an ordered Ga0.6Al0.4P0.4Sb0.6(010) slab in Cm (slab thickness = 6.2 Å) was studied in PBEsol+D3(BJ), where its IP equals 4.93 eV. The (100) surface of RbCrI3 in C2/m (6.8 Å film) was studied in HSE06 (remark: doubtful: the cell's symmetry or starting geometry may have kept it from a lower structure), where its IP equals 4.66 eV. A (100) slab of Fr2SnI4 (thickness ≈ 12 Å, indices referred to the ordered cell) was studied in HSE06, where its IP equals 4.92 eV. a NaCa3Bi2H(100) slab in Immm (slab thickness = 4.6 Å) was studied in PBEsol, where its IP equals 3.11 eV. Within PBEsol, the (100) surface of MgLaNO in Pca21 (14.2 Å film) is found to have an IP of 3.44 eV. A nanosheet of AcFBrI in R3m (3L) was studied in r2SCAN+D3(BJ)+SOC (remark: doubtful), where its IP equals 6.43 eV. Within PBEsol, an ordered Ga0.8Al0.2P(11-20) slab in R3m (slab thickness = 5.8 Å) is found to have an IP of 5.46 eV. Within LDA, a Mg2AuGaSe4(100) slab in I-42m (slab thickness = 11.9 Å) is found to have an IP of 6.00 eV. A nanosheet of ordered W0.5Mo0.5Se0.5Te1.5 in Pmn2_1 (2L) was studied in HSE06 (remark: doubtful), where its IP equals 5.37 eV. a Cs2PoI6(111) slab in Fm-3m (slab thickness = 20.3 Å) was studied in HSE06, where its IP equals 6.46 eV. Within TASK, a CaSn2Te3(10-10) slab in P-3m1 (slab thickness = 15.4 Å) is found to have an IP of 4.78 eV. Within HSE06, the (10-10) surface of Sr2CdO3 in P-3m1 (15.4 Å film) (remark: doubtful: the cells may differ in a second way, such as a distortion that only some of them made, so their differences needn't come from the stated change) is found to have an IP of 4.24 eV. Within OFR2, an ordered Cd0.75Zn0.25S0.75Te0.25(11-20) slab in P3m1 (slab thickness = 10.3 Å) is found to have an IP of 5.35 eV. Within PBEsol, the V_Zr (q = 0) defect in a sheet of ZrS2Br2 (30 atoms/cell) is found to have an IP of 6.14 eV. The (010) surface of RbLiCd3O4 in Cm (3.7 Å film) was studied in PBEsol, where its IP equals 3.65 eV. Within r2SCAN+rVV10, P substituting for C in a sheet of CoC4N2H4Cl2 (1 in 8) (remark: doubtful) is found to have an IP of 5.23 eV. a BeZn2SeTe2(11-20) slab in P3m1 (slab thickness = 4.1 Å) was studied in HISS, where its IP equals 6.51 eV. Within TM, a nanosheet of PtTeSe4 in P-1 (2L) is found to have an IP of 5.15 eV. Within PBEsol, a (111) slab of ordered Mg2Si0.25Sn0.75 (≈12-Å-thick layer) is found to have an IP of 3.40 eV. A nanosheet of BiIn3Sb2Te9 in Cm (2L) was studied in HSE12s (remark: doubtful), where its IP equals 5.46 eV. Within HSE06, the (100) surface of Ba4CaF10 in I4/m (9.5 Å film) is found to have an IP of 6.60 eV. A nanosheet of Sn3PtS8 in R-3m (number of layers: 1) was studied in TM, where its IP equals 6.53 eV. an In2AlNAs2(11-20) slab in P3m1 (slab thickness = 5.9 Å) was studied in HSEsol, where its IP equals 5.46 eV. an AgBr3(11-20) slab in R-3m (slab thickness = 4.2 Å) was studied in HSE06, where its IP equals 7.09 eV. a PbCuF4(010) slab in C2/m (slab thickness = 11.5 Å) was studied in HSE06 (remark: doubtful: the cells may differ in a second way, such as a distortion that only some of them made, so their differences needn't come from the stated change), where its IP equals 8.66 eV. a MgScGa(110) slab in F-43m (slab thickness = 9.0 Å) was studied in N12-SX, where its IP equals 3.93 eV. Within PBEsol, an ordered Ga0.5Al0.5Bi(110) slab in I-42d (slab thickness = 9.0 Å) is found to have an IP of 4.20 eV. A nanosheet of SbAsO3 in P2_1/c (number of layers: 1) was studied in TM, where its IP equals 6.02 eV. Within TASK, a SrTlO2Br(010) slab in P2_1/m (slab thickness = 6.5 Å) is found to have an IP of 5.50 eV. an ordered Cd0.8Zn0.2S(010) slab in Imm2 (slab thickness = 10.2 Å) was studied in HSEsol, where its IP equals 6.58 eV. Within r2SCAN+D3(BJ)-ATM, a BaIn2Te4(100) slab in I422 (slab thickness = 16.9 Å) is found to have an IP of 5.70 eV. a Ga2AlB2As5(010) slab in Cm (slab thickness = 3.7 Å) was studied in HISS, where its IP equals 6.15 eV.